{"compound": "AsCo4Ni4P3", "space_group": "I4mm", "system": "under 5 GPa", "method": "HSE", "electronic density of states near the Fermi level (within about 0.4 eV) [states/eV per atom]": 0.188}
{"compound": "Ti-Cr-Ir compound TiCrIr6", "space_group": "P4/mmm", "method": "PBEsol+SOC", "electronic density of states near the Fermi level (within about 0.4 eV) [states/eV per atom]": 0.778, "largest on-site spin moment [μ_B]": 1.096, "maximum absolute local orbital moment [μ_B]": 0.021}
{"compound": "NaCl-type GaTe", "method": "GGA-PBEsol", "electronic density of states near the Fermi level (within about 0.4 eV) [states/eV per atom]": 0.364}
{"compound": "V2CrS6 (vanadium chromium sulfide)", "space_group": "P-31m", "method": "r2SCAN+rVV10", "electronic density of states near the Fermi level (within about 0.4 eV) [states/eV per atom]": 0.498, "near-E_F spin polarization [%]": 82.03, "max. Γ phonon freq. (computed cell) [cm^-1]": 368.6, "largest on-site spin moment [μ_B]": 2.599}
{"compound": "C2GePb2Si", "space_group": "P3m1", "method": "HSE", "electronic density of states near the Fermi level (within about 0.4 eV) [states/eV per atom]": 0.204, "max. Γ phonon freq. (computed cell) [cm^-1]": 673.9}
{"compound": "Mn", "space_group": "Fm-3m", "method": "HSE", "electronic density of states near the Fermi level (within about 0.4 eV) [states/eV per atom]": 0.628}
{"compound": "Mn-Co-In-Ga compound MnCo2InGa2", "space_group": "I4/mmm", "method": "r²SCAN", "remark": "doubtful", "electronic density of states near the Fermi level (within about 0.4 eV) [states/eV per atom]": 0.602, "near-E_F spin polarization [%]": 6.87, "max. Γ phonon freq. (computed cell) [cm^-1]": 264.3, "largest on-site spin moment [μ_B]": 3.720, "mixing energy relative to MnCo2Ga3 and MnCo2In3 in the P4/mmm structure [meV per atom]": 25.76}
{"compound": "AgPSe", "space_group": "Pnma", "method": "r²SCAN", "electronic density of states near the Fermi level (within about 0.4 eV) [states/eV per atom]": 0.118}